Calculated properties

Task: estimate the DFT (PBEsol) result for a foreign In atom on the (111) crystal face of cubic Ir (space group Fm-3m) (unreconstructed stepped (332) slab, type-B close-packed step edge with a triangular microfacet, terraces 12.5 Å across, terrace-adsorbed In in the fcc hollow position, 8.1 Å of step per adatom) (remark: not checked against measurements; on a coarse k-mesh).
Answer: energy above the most favorable adatom position on the terrace 0.03 eV